Simulation summary

Y2Pt3Sn5 (Ibam) was studied in r2SCAN, where its theoretical band gap Eg equals 0.0 eV.
Within HSE06, CoPtGeAs (P3m1) is found to have a theoretical band gap Eg of 0.0 eV.
When Se0.5Te0.5 (alloy, P3121) is measured, the optical gap is 0.75 eV (approximate, nominal composition, optical absorption). TeSe (P212121) was studied in r2SCAN+rVV10, where its theoretical band gap Eg equals 0.9 eV.
C4H10N8O6Sr (P-1) was studied in r2SCAN+rVV10, where its theoretical band gap Eg equals 2.0 eV.